DFT results

Calculations on a (001)-oriented surface of monoclinic MnNbSi2 [P21, No. 4] (thickness t = 4.8 Å) with PBEsol (remark: doubtful) yield a work function of 4.12 eV.
Calculations on a (100) film of BaSi (about 8 Å thick, with Sr for the outermost Ba) with PBEsol yield a work function of 3.40 eV.
With RPBE, we obtain for a (001)-oriented surface of B20 MnSi (thickness t = 6.8 Å) a work function of 4.01 eV.
Experimentally, Ti (hcp, P63/mmc) has a work function of 4.33 eV. Calculations on a (11-20)-oriented surface of hcp Ti (thickness t = 7.2 Å) with PBEsol yield a work function of 3.26 eV.
With PBEsol, we obtain for the (10-10) surface of CoPd [R-3m] (4.6 Å film) a work function of 4.85 eV.
Experimentally, Cd (P63/mmc) has a work function of 4.22 eV (polycrystal or average over low-index faces). Calculations on a (001)-oriented surface of tetragonal Cd [I4/mmm, No. 139] (thickness t = 13.0 Å) with PBEsol yield a work function of 3.82 eV.
Calculations on a (11-20)-oriented surface of rhombohedral RhCo [R-3m, No. 166] (thickness t = 4.0 Å) with AM05 yield a work function of 3.93 eV.
Calculations on a (010)-oriented surface of orthorhombic VMnAlB2 [Amm2, No. 38] (thickness t = 8.7 Å) with PBEsol (remark: doubtful) yield a work function of 4.42 eV.
Experiment gives MoC (phase not stated) a work function of 3.8 eV. With PBEsol, we obtain for the (11-20) surface of gamma-MoC [P-6m2] (7.3 Å film) a work function of 4.10 eV.
Calculations on a (100)-oriented surface of tetragonal CeRh2P2 [P4/nmm, No. 129] (thickness t = 8.2 Å) with MS2 (remark: doubtful) yield a work function of 3.84 eV.
With r²SCAN, we obtain for a (10-10)-oriented surface of hexagonal W2MoN3 [P-62m, No. 189] (thickness t = 8.6 Å) a work function of 4.64 eV.
Experimentally, HfC (Fm-3m) has a work function of 3.47 eV (298 K). With r²SCAN, we obtain for the (001) surface of rock-salt HfC [Fm-3m] (11.6 Å film) a work function of 4.18 eV.